formula & symmetry & system & functional & remark & result \\
\hline
Hf2PtNi & No. 38 & - & SevenNet-0 (machine-learned potential) & - & cell volume per atom 17.6 Å3/atom \\
NaCa2AsO & No. 123 & - & r2SCAN & - & cell volume per atom 19.4 Å3/atom \\
TaRhCoZn & No. 119 & at a pressure of 5 GPa & MACE-MPA-0 (machine-learned potential) & without LO-TO splitting & top zone-centre optical mode 231 cm⁻¹ \\
RbNaIn2Br4 & P2/m & - & r2SCAN & - & average distance from the Rb site to its 6 nearest neighbors 3.327 Å \\
HfPd3Zn2 & P4/mmm & - & MACE-MPA-0 (machine-learned potential) & without LO-TO splitting & top zone-centre optical mode 182 cm⁻¹ \\
Ta8Ge3C & No. 89 & - & MACE-MPA-0 (machine-learned potential) & - & formation enthalpy -0.18 eV per atom \\
Sr3PBr3 & Pm-3m & - & PET-MAD-S 1.6 (machine-learned potential) & - & polycrystalline P-wave velocity 3.999 km s⁻¹; transverse elastic wave velocity in the polycrystal 2.335 km s⁻¹; Debye characteristic temperature from elastic data 237.9 K \\
Mg2HgZn2Te5 & No. 160 & applied [0001]–[11-20] shear of +4.5% & PET-OMAD-S (machine-learned potential) & - & lowest zone-center optical phonon frequency (negative if imaginary) 15.90 cm⁻¹ \\
BaCd4La & No. 216 & - & PBEsol & - & cell volume per atom 26.6 Å3/atom \\
La3Sb2S & No. 164 & - & HSE06 & - & electronic density of states near the Fermi level (within about 0.2 eV) 0.307 states/eV per atom \\
SrGeF & No. 166 & - & r2SCAN & - & theoretical band gap Eg 0.73 eV \\
TaIrPtNi & No. 47 & - & PBEsol & without LO-TO splitting & top zone-centre optical mode 206 cm⁻¹ \\